Computed values

| crystal | system | method | remark | result |
|---|---|---|---|---|
| hydrogenated amorphous silicon carbonitride (SiCN:H) with 39% H (modelled as Si36N22C28H54) | reaction Si-N + NH3 → Si-NH2 + H-N of one molecule with one Si-N bond, at one 1.77 Å bond picked for a low transition state, with the attacked Si bonded to 2 N and 2 C, and the leaving N to 1 H and 2 Si at angles of 116° and 118° to the bond | transition-state theory on r²SCAN+rVV10 | not checked against measurements; the glass is a bond-switching model; no tunnelling or back reaction | base-10 logarithm of the ZPE-inclusive rate prefactor in s⁻¹ at 900 °C 10.0 |
| amorphous carbon-doped silicon oxide (SiCOH) with a methyl/Si molar ratio of unity (represented by Si22C22O33H66) | reaction Si-CH3 + NH3 → Si-NH2 + CH4 of one molecule with one Si-CH3 bond, one bond chosen for product stability, 1.84 Å long, coordination 3 O + 1 C at the attacked Si and 3 H + 1 Si at the leaving C, angles to the bond at that C 110°, 112°, 112° | transition-state theory on r²SCAN+rVV10 | not checked against measurements; the glass is a bond-switching model; no tunnelling or back reaction | base-10 logarithm of the ZPE-inclusive rate prefactor in s⁻¹ at 900 °C 12.4 |
| BPSG with an atomic ratio B:P:Si = 3:2:14 (modeled as Si28B6P4O75) | reaction P-O + NH3 → P-NH2 + H-O of one molecule with one P-O bond, reaction at P in 4-fold O coordination, cleaving a representative 1.58 Å bond to O that links 1 B and 1 P at an angle of 140° | transition-state theory on r²SCAN+rVV10 | not checked against measurements; the glass is a bond-switching model; other bonds change too; includes the molecule's move from another atom, where it may react more easily; rough, as the saddle's unstable mode wasn't resolved; no tunnelling or back reaction | base-10 logarithm of the ZPE-inclusive rate prefactor in s⁻¹ at 25 °C 13.7; log₁₀ k (k in s⁻¹, from the reactant complex, 400 °C) -4.8; base-10 logarithm of the ZPE-inclusive rate prefactor in s⁻¹ at 400 °C 13.3; log₁₀ k (k in s⁻¹, from the reactant complex, 900 °C) 2.7; base-10 logarithm of the ZPE-inclusive rate prefactor in s⁻¹ at 900 °C 13.1 |
| FSG (SiOF) with 7 at.% F (modeled as Si36F8O68) | reaction Si-F + NH3 → Si-NH2 + HF of one molecule with one Si-F bond, one typical 1.58 Å bond, first coordination shell of the target Si: 1 × F at 1.58 Å and 3 × O at 1.60, 1.62, 1.62 Å, leaving F 1-fold coordinated by Si | transition-state theory on r²SCAN+rVV10 | not checked against measurements; the glass is a bond-switching model; no tunnelling or back reaction | base-10 logarithm of the ZPE-inclusive rate prefactor in s⁻¹ at 900 °C 10.5 |
| non-crystalline SiOₓ of composition x = 1.5 (Si44O66 cell) | reaction Si-Si + HF → Si-F + H-Si of one molecule with one Si-Si bond, at one 2.37 Å bond picked for a low product, with the attacked Si bonded to 3 O and 1 Si, and the leaving Si to 2 O and 2 Si at angles of 99°, 109° and 117° to the bond | transition-state theory on r²SCAN+rVV10 | not checked against measurements; the glass is a bond-switching model; other bonds change too; no tunnelling or back reaction | base-10 logarithm of the ZPE-inclusive rate prefactor in s⁻¹ at 25 °C 14.4; log₁₀ k (k in s⁻¹, from the reactant complex, 400 °C) 0.7; log10(r/s⁻¹) for the per-bond rate r at 400 °C and an equilibrium gas pressure of 1 bar -4.5; base-10 logarithm of the ZPE-inclusive rate prefactor in s⁻¹ at 400 °C 13.6; log₁₀ k (k in s⁻¹, from the reactant complex, 900 °C) 5.9; log10(r/s⁻¹) for the per-bond rate r at 900 °C and an equilibrium gas pressure of 1 bar -0.1 |
| SiCO glass without hydrogen (carbon content 9 at.%, represented by Si42C10O64) | reaction Si-O + H2 → Si-H + H-O of one molecule with one Si-O bond, at one Si–O–Si linkage of 125°, 1.7 Å breaking bond selected for a low-energy saddle point, target Si bonded to 3 O and 1 C, leaving O to 2 Si | transition-state theory on r²SCAN+rVV10 | not checked against measurements; the glass is a bond-switching model; no tunnelling or back reaction | base-10 logarithm of the ZPE-inclusive rate prefactor in s⁻¹ at 25 °C 9.3; log₁₀ k (k in s⁻¹, from the reactant complex, 400 °C) -2.7; log10(r/s⁻¹) for the per-bond rate r at 400 °C and an equilibrium gas pressure of 1 bar -4.6; base-10 logarithm of the ZPE-inclusive rate prefactor in s⁻¹ at 400 °C 9.2; log₁₀ k (k in s⁻¹, from the reactant complex, 900 °C) 2.2; log10(r/s⁻¹) for the per-bond rate r at 900 °C and an equilibrium gas pressure of 1 bar 0.2 |
| low-k organosilicate glass (SiCOH) with a 2:3 CH3:Si ratio (Si27C18O45H54 supercell) | reaction Si-CH3 + HF → Si-F + CH4 of one molecule with one Si-CH3 bond, one bond chosen for product stability, 1.84 Å long, coordination 3 O + 1 C at the attacked Si and 3 H + 1 Si at the leaving C, angles to the bond at that C 107°, 112°, 113° | transition-state theory on r²SCAN+rVV10 | not checked against measurements; the glass is a bond-switching model; no tunnelling or back reaction | base-10 logarithm of the ZPE-inclusive rate prefactor in s⁻¹ at 900 °C 12.8 |
| glassy phosphosilicate network of composition Si32P4O74 with 0.125 P atoms per Si | reaction P-O + H2 → P-H + H-O of one molecule with one P-O bond, single representative site, bond length 1.57 Å, bond angle 153° at the leaving O, nearest neighbors 4 O for the attacked P and 1 P and 1 Si for the leaving O | transition-state theory on r²SCAN+rVV10 | not checked against measurements; the glass is a bond-switching model; the highest of 2 saddles; the H passes by way of another atom; a higher saddle may lie on the way; no tunnelling or back reaction | base-10 logarithm of the ZPE-inclusive rate prefactor in s⁻¹ at 900 °C 10.3 |
| SiO2 (amorphous) | reaction Si-O + NH3 → Si-NH2 + H-O of one molecule with one Si-O bond, attack at Si 4-fold coordinated by O, leaving O 2-fold coordinated by Si with a 157° bond angle, one 1.65 Å bond chosen for low TS and product energies | transition-state theory on r²SCAN+rVV10 | not checked against measurements; a learned potential made the glass; no tunnelling or back reaction | base-10 logarithm of the ZPE-inclusive rate prefactor in s⁻¹ at 900 °C 13.3 |
| amorphous SiC:H with a hydrogen content of 42 at.% (simulation cell Si40C44H60) | reaction Si-Si + HCl → Si-Cl + H-Si of one molecule with one Si-Si bond, attack at Si bearing 2 C and 2 Si, leaving Si bearing 3 C and 1 Si at 103°, 112° and 117° to the reacting bond, one 2.28 Å bond chosen for low transition-state energy | transition-state theory on r²SCAN+rVV10 | not checked against measurements; the glass is a bond-switching model; other bonds change too; no tunnelling or back reaction | base-10 logarithm of the ZPE-inclusive rate prefactor in s⁻¹ at 900 °C 12.8 |
| InGaZnO4 (amorphous) | reaction Ga-O + H2 → Ga-H + H-O of one molecule with one Ga-O bond, at one 1.86 Å bond picked as typical, with the attacked Ga bonded to 4 O, and the leaving O to 2 Ga, 1 Zn and 1 In at angles of 83°, 98° and 116° to the bond | transition-state theory on r²SCAN+rVV10 | not checked against measurements; a learned potential made the glass; other bonds change too; reducing the cations instead may be far more favourable; the attacked bond doesn't fully break; no tunnelling or back reaction | base-10 logarithm of the ZPE-inclusive rate prefactor in s⁻¹ at 25 °C 14.0; base-10 logarithm of the ZPE-inclusive rate prefactor in s⁻¹ at 400 °C 13.5; base-10 logarithm of the ZPE-inclusive rate prefactor in s⁻¹ at 900 °C 13.3 |
| SiOCN glass (H atomic fraction 11%, model stoichiometry Si40O40N18C10H14) | reaction Si-C + H2O → Si-OH + H-C of one molecule with one Si-C bond, at one 1.98 Å bond picked for a low transition state and for a low product, with the attacked Si bonded to 2 O, 1 N and 1 C, and the leaving C to 2 H and 2 Si at angles of 97°, 109° and 140° to the bond | transition-state theory on r²SCAN+rVV10 | not checked against measurements; the glass is a bond-switching model; no tunnelling or back reaction | base-10 logarithm of the ZPE-inclusive rate prefactor in s⁻¹ at 900 °C 12.8 |